Calculations on ThCr2Si2-type SrCo2Si2 (space group I4/mmm) with r2SCAN yield a lowest optical phonon frequency at Γ (imaginary shown as negative) of 153.9 cm^-1.

With r2SCAN, we obtain for SrAgSi (space group No. 194) a lowest optical phonon frequency at Γ (imaginary shown as negative) of 67.28 cm^-1, a basal-plane ρ_e-ph at 300 K of 20.68 μΩ-cm, a c-axis ρ_e-ph at 300 K of 384.6 μΩ-cm, a total EPC strength λ of 0.500 and an electronic mean free path ℓ at 300 K of 5.755 nm.

Calculations on Ba2ZrSnO6 (space group No. 225) with PET-MAD-S 1.6+D3(BJ) (machine-learned potential) yield a lowest optical phonon frequency at Γ (imaginary shown as negative) of 91.23 cm^-1, an average κ_L at 300 K of 9.349 W/m·K and an average κ_L at 300 K (isotopically pure) of 9.466 W/m·K.

Calculations on Al3NPAs (space group No. 156) (biaxially strained by +0.5% in the (11-20) plane) with PBEsol yield a lowest optical phonon frequency at Γ (imaginary shown as negative) of 75.42 cm^-1.

Calculations on Au2ZnSiTe4 (space group No. 82) with MACE-MPA-0 (machine-learned potential) yield a lowest optical phonon frequency at Γ (imaginary shown as negative) of 22.25 cm^-1.

With PBEsol, we obtain for Rb2LiRhBr6 (space group No. 164) (uniaxially strained by +2% along [11-20]) a lowest optical phonon frequency at Γ (imaginary shown as negative) of 21.45 cm^-1, a mean electronic dielectric constant ε_∞ of 3.736 and an orientationally averaged refractive index in the long-wavelength limit of 1.933.

With PBEsol, we obtain for orthorhombic Cu2GeSe3 ((010) biaxial strain, ε_∥ = +1%, ε_⊥ = 0) a lowest optical phonon frequency at Γ (imaginary shown as negative) of 54.21 cm^-1.

Calculations on RbPN2 (space group No. 227) with GAM yield a lowest optical phonon frequency at Γ (imaginary shown as negative) of -45.48 cm^-1, a mean electronic dielectric constant ε_∞ of 4.460, an orientationally averaged refractive index in the long-wavelength limit of 2.112 and a birefringence Δn (n_e − n_o) of 0.000.

With r2SCAN, we obtain for Ba2InO3F (space group P4/nmm) (-1% biaxial strain in the (001) plane) a lowest optical phonon frequency at Γ (imaginary shown as negative) of 41.56 cm^-1, a mean electronic dielectric constant ε_∞ of 3.596, an orientationally averaged refractive index in the long-wavelength limit of 1.896 and a birefringence Δn (n_e − n_o) of -0.044.

With r2SCAN+D3(BJ), we obtain for Na2AgNbO4 (space group No. 121) a lowest optical phonon frequency at Γ (imaginary shown as negative) of 51.09 cm^-1, a mean electronic dielectric constant ε_∞ of 3.192, an orientationally averaged refractive index in the long-wavelength limit of 1.786 and a birefringence Δn (n_e − n_o) of -0.194.

With PBEsol, we obtain for NbRh (space group No. 123) (+1.2% shear, axes [100] and [001]) a lowest optical phonon frequency at Γ (imaginary shown as negative) of 156.8 cm^-1.

With Tersoff (force field), we obtain for GaAs (space group P42/mnm) (+2.4% biaxial strain in the (001) plane) a lowest optical phonon frequency at Γ (imaginary shown as negative) of 33.12 cm^-1.

With PBEsol+D3(BJ), we obtain for Rb2AgAlI6 (space group No. 225) a lowest optical phonon frequency at Γ (imaginary shown as negative) of -41.39 cm^-1.

Calculations on Ni2GeO6 (space group No. 12) with rVV10 yield a lowest optical phonon frequency at Γ (imaginary shown as negative) of 138.0 cm^-1.

With r2SCAN, we obtain for RhPd5 (space group No. 123) (biaxially strained by -1% in the (100) plane) a lowest optical phonon frequency at Γ (imaginary shown as negative) of 71.21 cm^-1.

With PET-OMat-S (machine-learned potential), we obtain for WCo3Al2 (space group No. 123) (biaxially strained by -0.75% in the (001) plane) a lowest optical phonon frequency at Γ (imaginary shown as negative) of 123.3 cm^-1.

With r2SCAN, we obtain for rock-salt TiC (space group Fm-3m) (+2% uniaxial strain along [111], other dimensions held) a lowest optical phonon frequency at Γ (imaginary shown as negative) of 485.0 cm^-1.

Calculations on B20 CoSi (space group P213) (-1.5% uniaxial strain along [111]) with vdW-DF2 yield a lowest optical phonon frequency at Γ (imaginary shown as negative) of 149.7 cm^-1.

With PBEsol, we obtain for KCoO2 (space group P4/nmm) (+2% biaxial strain in the (001) plane) (remark: not the ground state; doubtful: two programs disagree under PBEsol) a lowest optical phonon frequency at Γ (imaginary shown as negative) of 95.05 cm^-1.

With PBEsol, we obtain for NaBaBi (space group No. 216) a lowest optical phonon frequency at Γ (imaginary shown as negative) of 95.68 cm^-1 and a birefringence Δn (n_e − n_o) of 0.000.

Calculations on CsLiGeF6 (space group No. 149) with SevenNet-l3i5 (machine-learned potential) yield a lowest optical phonon frequency at Γ (imaginary shown as negative) of 52.21 cm^-1.

With HSE06, we obtain for CV2 (space group No. 164) (+1.8% shear, axes [0001] and [1-100]) a lowest optical phonon frequency at Γ (imaginary shown as negative) of 184.2 cm^-1.

With PET-OMat-S (machine-learned potential), we obtain for EuC2 (space group I4/mmm) (+3% biaxial strain in the (001) plane) a lowest optical phonon frequency at Γ (imaginary shown as negative) of 191.2 cm^-1.

Calculations on Ba4AsBiO (space group No. 107) with PBEsol yield a lowest optical phonon frequency at Γ (imaginary shown as negative) of 35.65 cm^-1, an average κ_L at 300 K of 0.661 W/m·K, a lattice thermal conductivity perpendicular to the c axis at 300 K of 0.730 W/m·K, a c-axis component of the lattice thermal conductivity tensor at 300 K of 0.525 W/m·K and an average κ_L at 300 K (isotopically pure) of 0.662 W/m·K.

With r2SCAN, we obtain for SrCaAgAs (space group No. 216) a lowest optical phonon frequency at Γ (imaginary shown as negative) of 76.12 cm^-1.

With SevenNet-0 (machine-learned potential), we obtain for TiNbGa2As2 (space group P4mm) (on the lattice of TiNbSi2As2) a lowest optical phonon frequency at Γ (imaginary shown as negative) of 81.71 cm^-1.

Calculations on Ca2NI (space group No. 194) (at 0.5 GPa) with PBEsol yield a lowest optical phonon frequency at Γ (imaginary shown as negative) of 53.29 cm^-1, a mean electronic dielectric constant ε_∞ of 5.869, an orientationally averaged refractive index in the long-wavelength limit of 2.423 and a birefringence Δn (n_e − n_o) of 0.015.

With PBEsol, we obtain for Ti2TaRh (space group No. 123) a lowest optical phonon frequency at Γ (imaginary shown as negative) of 124.1 cm^-1, a basal-plane ρ_e-ph at 300 K of 27.21 μΩ-cm, a c-axis ρ_e-ph at 300 K of 54.87 μΩ-cm, a total EPC strength λ of 0.675 and an electronic mean free path ℓ at 300 K of 3.135 nm.

With MACE-MPA-0 (machine-learned potential), we obtain for Cd4SnSe5 (space group No. 139) a lowest optical phonon frequency at Γ (imaginary shown as negative) of 30.69 cm^-1.

Calculations on AgAlS2 (space group R-3m) with PBEsol yield a lowest optical phonon frequency at Γ (imaginary shown as negative) of 67.89 cm^-1.

With PET-OMat-S (machine-learned potential), we obtain for Ni3In (space group P63/mmc) (+1.5% biaxial strain in the (11-20) plane) a lowest optical phonon frequency at Γ (imaginary shown as negative) of 79.21 cm^-1.

With r2SCAN, we obtain for C49 ZrSi2 (at 12 GPa) a lowest optical phonon frequency at Γ (imaginary shown as negative) of 179.3 cm^-1.